Computed values

bare Mo(110), reaction Mo(NtBu)2(NMe2)2 → Mo(NtBu)(NMe2)2* + NtBu* (Mo(NtBu)2(NMe2)2 = bis(tert-butylimido)bis(dimethylamido)molybdenum) at a full inhibitor layer of bis(dimethylamino)dimethylsilane (bound by SiMe2(NMe2)2 → SiC6H17N2* + ½ H2; 2.0 per nm²), less one molecule per cell,, 1.54 nm² cell, gas at 10 Pa; transition-state theory on optB88-vdW//r2SCAN+rVV10 (remark: not checked against measurements; an unconfirmed saddle; the inhibitors move aside, over an unknown barrier; with estimated vibrations); Arrhenius activation energy of the reaction from the adsorbed state (250 °C): 0.24 eV; log10 of the rate constant of the reaction from the adsorbed state in s⁻¹ (250 °C): 10.8; log10 of the reverse rate constant in s⁻¹ (250 °C): 6.9; log10 of the forward rate per site in s⁻¹, ignoring the reverse reaction (250 °C): 4.1
4H-SiC (P6_3mc, hexagonal), hydrogen at an interstitial site adjacent to a magnesium substitutional on silicon, 4H polytype, charge +1, spin 1, on the quasi-cubic site of Si, about Cs symmetry, nucleus: C with 3 Si at 1.85 to 1.87 Å and 1 Mg at 2.13 Å, with the most spin, mean of 2 alike; DD-PBE0 on HSE06 geometries; isotropic ¹³C hyperfine coupling a: 14.8 MHz; axial ¹³C hyperfine coupling b (A∥ = a + 2b): 18.7 MHz; net spin on the atom (in its Voronoi cell): 0.397 electrons